First-principles data

rev-vdW-DF2 predicts that the band of the antisymmetric C-H stretch of CH2 bonded to two C (mixed with the antisymmetric C-H stretch of CH2 bonded to C and Si; one mode per cell) at the reacting site after the step Si-H* + Si(nPr)(OMe)3 → Si-Si(nPr)(OMe)2* + MeOH on 2×1-reconstructed (100) face of silicon with one hydrogen atom chemisorbed on every dimer atom (1.2 nm² surface cell) (remark: not checked against measurements; the product may have lower forms) has an integrated IR absorption intensity per cell, polarised along the surface normal of 1.4 km/mol.
PBEsol gives the band of the Si-O stretch of OH bonded to Hf and Si (mixed with the motion of the slab's own bonds; one mode per cell) at the reacting site after the step O-H* + HfCl4 → O-HfCl3* + HCl on α-cristobalite SiO₂(101) surface with 4.9 single silanol groups per nm² (1.6 nm² surface cell) (remark: not checked against measurements; the product may have lower forms; less sure, as it couples to atoms that were held) an integrated IR absorption intensity per cell, polarised along the surface normal of 30 km/mol.